Computed values

C15 CaAl2 in Fd-3m; DFT (r2SCAN); ρph(300 K) along the best-conducting direction (r2SCAN): 10.13 micro-ohm cm
CuKS in Pnma, no. 62, gap: HSE06, wavelength: 589, thickness: 500; r²SCAN+rVV10 with independent particles and HSE06's gap, at long wavelengths; static refractive index in the independent-particle approximation: 1.94; static birefringence Δn (IPA): 0.329